Computed values

According to DFT-PBE, a (001) slab of NiRuGeSi (P2$_1$/m, No. 11) (12.9 Å thick film) has a work function of 4.49 eV.
At the DFT-PBE level, a (10-10) slab of wurtzite ZnTe (11.1 Å thick film) shows an ionization energy of 4.89 eV. Measurements on ZnTe (F-43m) find an ionisation energy of 5.79 eV.
At the DFT-r2SCAN level, a neutral Ge-on-Si antisite in SiGe7 (P-42m) (under -1.5% of biaxial strain in the (001) plane, 32-atom cell, Ge-rich) (remark: doubtful: it includes the strain energy of another functional's geometry) shows a defect formation energy of 0.02 eV.
At the DFT-PBE level, an I$_{Te}$ center (site 1 of 2) in ordered ZnSe$_{0.5}$Te$_{0.5}$ (P2, No. 3) (sublattice concentration 1/6) (remark: doubtful: it includes the strain energy of another functional's geometry) shows a substitution energy of 0.66 eV.
According to PET-OMat-S (machine-learned potential), SnGe4C (Cm) has an energy of formation of 0.44 eV/atom.
According to DFT-PBEsol, a (100) slab of ordered Ta$_{0.25}$Nb$_{0.75}$N (Imm2, No. 44) (7.3 Å thick film) has a mean distance to the nearest neighbour of 2.129 Å, a distance between the film's outermost nuclei of 5.696 Å and a shortest distance between two atoms of 2.032 Å.
According to rigid-ion Morse (force field), the (010) surface of BaSr4O5 (Immm) (10.4 Å film) has a surface energy of 0.56 J/m2.
At the LAK level, a (110) slab of V$_2$MgO$_6$ (C2/m, No. 12) (6.5 Å thick film) (remark: doubtful: it includes the strain energy of another functional's geometry) shows a surface energy of 0.60 J/m2.